First-principles data

Compound & Symmetry & Case & Functional & Result \\
\hline
Mn4GaC2As & P-6m2 & at 3 GPa & SCAN & density of states within about 0.2 eV of the Fermi level 0.399 states/eV per atom; spin polarisation near the Fermi level -32.60 %; largest spin moment on one atom 2.373 μB \\
Ru3V & P63/mmc, hexagonal & +5.4% shear strain between [0001] and [11-20] & revTPSS & density of states within about 0.2 eV of the Fermi level 1.297 states/eV per atom \\
PuRu2 & Fd-3m & - & PBEsol+SOC & density of states within about 0.2 eV of the Fermi level 2.207 states/eV per atom; largest spin moment on one atom 4.230 μB; largest orbital moment on one atom, in size 2.271 μB \\
CoMn2Ge & F-43m, cubic & at 12 GPa & LDA & density of states within about 0.2 eV of the Fermi level 0.867 states/eV per atom; mean Fermi velocity 1.348 10⁵ m/s; spin polarisation near the Fermi level 84.76 %; largest spin moment on one atom 2.318 μB \\
Ag4Au3Mg2 & C2/m, monoclinic & at 20 GPa & LDA & density of states within about 0.2 eV of the Fermi level 0.222 states/eV per atom \\
Ru7Al3 & C2/m & on the lattice of Ru7Ga3 & r2SCAN & density of states within about 0.2 eV of the Fermi level 0.721 states/eV per atom \\
Pt2TiSi6 & P-3m1, trigonal & - & OFR2 & density of states within about 0.2 eV of the Fermi level 0.413 states/eV per atom \\
Sc4P3S & Cmmm & -1.6% biaxial strain in the (100) plane & r2SCAN+D3(BJ)-ATM & density of states within about 0.2 eV of the Fermi level 0.202 states/eV per atom; energy relative to the unstrained cell 6.893 meV/atom; mean in-plane stress, positive in tension -3.874 GPa \\
AgZr2 & Cmmm, orthorhombic & - & PBEsol+SOC & density of states within about 0.2 eV of the Fermi level 1.464 states/eV per atom \\
1T-SiTe2 & - & -2.4% uniaxial strain along [1-100] & r2SCAN+D4 & density of states within about 0.2 eV of the Fermi level 0.369 states/eV per atom; mean Fermi velocity 5.389 10⁵ m/s; energy relative to the unstrained cell 2.311 meV/atom; uniaxial stress, positive in tension -0.995 GPa \\
TaMoCo4Al2 & P4/mmm & +1.5% biaxial strain in the (001) plane & PBEsol & density of states within about 0.2 eV of the Fermi level 0.772 states/eV per atom; spin polarisation near the Fermi level -20.65 %; largest spin moment on one atom 1.005 μB; energy relative to the unstrained cell 4.505 meV/atom; mean in-plane stress, positive in tension 3.904 GPa \\
IrCr5 & P4/mmm, tetragonal & +1.5% biaxial strain in the (001) plane & PBEsol & density of states within about 0.2 eV of the Fermi level 1.023 states/eV per atom; spin polarisation near the Fermi level 6.27 %; largest spin moment on one atom 0.677 μB; orbital moment of the most magnetic element 0.002 μB; energy relative to the unstrained cell 6.598 meV/atom; mean in-plane stress, positive in tension 5.647 GPa \\
Au4Pd3La2 & Fmmm, orthorhombic & - & r2SCAN & density of states within about 0.2 eV of the Fermi level 0.388 states/eV per atom \\
Ga2In2PSb3 & P4mm, tetragonal & - & rMGGAC & density of states within about 0.2 eV of the Fermi level 0.476 states/eV per atom \\
ZnPt4Zr2Mg & R-3m, rhombohedral & - & PBEsol & density of states within about 0.2 eV of the Fermi level 0.530 states/eV per atom \\
Cu3Ta & Fm-3m, cubic & - & PBEsol & density of states within about 0.2 eV of the Fermi level 0.362 states/eV per atom; mean Fermi velocity 4.496 10⁵ m/s; shear modulus (Hill average) 51.94 GPa; Young's modulus (Hill average) 143.1 GPa; Poisson's ratio (Hill average) 0.378 \\